- La₂Ti₃O₉ (space group P2/m), (100) slab: r2SCAN meta-GGA surface energy 0.98 J/m2
- Bi₄GeS₇ (space group P3̄m1), (0001) slab, alternative termination: r2SCAN+rVV10 surface energy 0.30 J/m2
- La3Bi5O12 (space group I-43m), element: O, temperature: 1200, vacancies: 2: PET-MAD corrected by r2SCAN, by classical dynamics activation energy of O's diffusion with 2% of its sites empty, in dynamics under a potential corrected by DFT 1.53 eV
- KNa₂AuO₂ (space group Pnnm): r2SCAN meta-GGA density 4.87 g/cm³, energy above competing phases -22 meV/atom, cohesive energy 3.23 eV/atom
- Sr₂Ca₆Y₄Hf₁₇Al₅Te₁₂ (space group I4/mmm): r2SCAN meta-GGA net magnetic moment 0.00 μB/atom
- ordered Zn₂Ga₀.₅Al₂.₅S₆ (space group P1): r2SCAN meta-GGA density 2.98 g/cm³, energy above competing phases 45 meV/atom, cohesive energy 3.91 eV/atom
- BaLuHO₂ (space group Imma): r2SCAN meta-GGA density 7.35 g/cm³, energy above competing phases 46 meV/atom, cohesive energy 5.50 eV/atom
- Ta₄PtZn₂ (space group P6₂22), (202̄3) slab: r2SCAN meta-GGA work function 4.27 eV
- La₂NiGeO₆ (space group P2₁/c), (112) slab, against: GaAs: r2SCAN+U semilocal ionisation energy 6.21 eV, semilocal electron affinity 2.57 eV
- NiPtSi₂ (space group Pmc2₁), Hᵢ defect: r2SCAN meta-GGA change of the cell's net moment with one H atom added 0.00 μB
- Tl₂SiO₅ (space group C2/c): a fit to the RPA's screening (on r2SCAN's bands) inverse range of the screening 1.33 Å⁻¹
- KInGe₄Se₆S₄ (space group I4̄): the study of doping limits (r2SCAN+rVV10, against HSE06's band edges) p-type doping limit above the valence-band top 1.19 eV, n-type doping limit below the conduction-band bottom 1.06 eV, lower doping limit 1.06 eV